Within MACE-MPA-0 (machine-learned potential), CrMoC2 [R-3m] (-2% biaxial strain in the (0001) plane) is found to have a total energy per atom referenced to zero strain of 11.57 meV/atom and a mean biaxial stress (tension positive) of -10.04 GPa.